Simulation summary

compound, space group, system, method, remark, result
AgPb2, "P6/mmm, no. 191", -, PET-OMAD-S (machine-learned potential), -, enthalpy of formation 0.28 eV atom⁻¹
MnFePt6, "P4/mmm, no. 123", -, GGA-PBEsol, -, electronic DOS in a window of about ±0.2 eV centered on the Fermi energy 0.820 states/eV per atom; spin polarisation of the electronic states near the Fermi level 3.84 %; largest on-site spin moment 3.830 Bohr magnetons
Sc2Ge2S5, "P-3m1, no. 164", -, rev-vdW-DF2, -, volume per atom 20.7 Å3/atom
ordered Hf0.5Zr0.5SnSe4, -, "2D form, +2.4% uniaxial strain along the shortest lattice vector", optB88-vdW, -, "strain energy 3.969 meV atom⁻¹; in-plane uniaxial stress (+ tensile, − compressive) 1.145 N/m"
TlIn2, "P6/mmm, no. 191", at the lattice parameters of TlBi2, PBE+SOC, doubtful, electronic DOS in a window of about ±0.2 eV centered on the Fermi energy 0.530 states/eV per atom; Fermi-surface average of v_F 8.796 10⁵ m/s
ordered W0.5Mo0.5, "Cmmm, no. 65", +0.5% uniaxial strain parallel to [001], GGA-PBEsol, -, lowest Γ-point phonon frequency excluding acoustic modes (imaginary reported as negative) 141.4 cm⁻¹
ordered Ba0.5Sr0.5TiO3, "P4/mmm, no. 123", -, SCAN, doubtful: it includes the strain energy of another functional's geometry, enthalpy of formation -3.52 eV atom⁻¹
Si3C5, "P-43m, no. 215", -, GFN1-xTB (tight binding), -, lowest Γ-point phonon frequency excluding acoustic modes (imaginary reported as negative) 356.2 cm⁻¹
ordered W0.5Mo0.5SeTe, "Cm, no. 8", -2.4% uniaxial strain parallel to [010], rev-vdW-DF2, -, electron effective mass 0.48 mₑ
CaSnTi2O6, "P4/mmm, no. 123", -, MACE-MPA-0 (machine-learned potential), -, G_Hill 92.79 GPa; aggregate Young's modulus Y (VRH) 238.3 GPa; elastic constant C11 318.7 GPa; elastic constant C12 113.7 GPa; elastic constant C13 114.8 GPa; elastic constant C33 333.3 GPa
gold(I) bromide (AuBr), "P42/ncm, no. 138", -4.5% uniaxial strain parallel to [100], PBE+D4, -, lowest Γ-point phonon frequency excluding acoustic modes (imaginary reported as negative) 19.53 cm⁻¹
Ba6N2PSb, "P4/mmm, no. 123", -, PBE+D3(BJ), doubtful: it includes the strain energy of another functional's geometry, enthalpy of formation -0.78 eV atom⁻¹
InGaN2, P3m1, at 3 GPa, PET-OMAD-S (machine-learned potential), -, volume per atom 13.2 Å3/atom
Li2Mg, "Fd-3m, no. 227", -, GGA-PBEsol, -, volume per atom 19.7 Å3/atom
SiSn, Pmma, -2.4% biaxial strain in the (001) plane, LDA, without LO-TO splitting, top zone-centre optical mode 442 cm⁻¹
zirconium monogermanide (ZrGe), "Fm-3m, no. 225", -, LDA, -, volume per atom 19.3 Å3/atom